Simulation summary

* Mg$_3$Pt$_2$Al (space group Fd$\bar{3}$m, No. 227): r2SCAN absorptive part of the interband relative permittivity at 3 eV 12, absorptive part of the interband relative permittivity at 5 eV 5.4
* V$_8$Rh (space group I4/mmm, No. 139): r2SCAN absorptive part of the interband relative permittivity at 0.5 eV 86, absorptive part of the interband relative permittivity at 0.75 eV 55, absorptive part of the interband relative permittivity at 1 eV 42, absorptive part of the interband relative permittivity at 1.25 eV 39, absorptive part of the interband relative permittivity at 1.5 eV 33, absorptive part of the interband relative permittivity at 2 eV 27
* Nb$_2$PdSn (space group Immm, No. 71): r2SCAN absorptive part of the interband relative permittivity at 3 eV 16, absorptive part of the interband relative permittivity at 5 eV 11
* HoIrIn (space group P$\bar{6}$2m, No. 189): r2SCAN absorptive part of the interband relative permittivity at 0.5 eV 71, absorptive part of the interband relative permittivity at 0.75 eV 69, absorptive part of the interband relative permittivity at 1 eV 36, absorptive part of the interband relative permittivity at 1.25 eV 28, absorptive part of the interband relative permittivity at 1.5 eV 25, absorptive part of the interband relative permittivity at 2 eV 13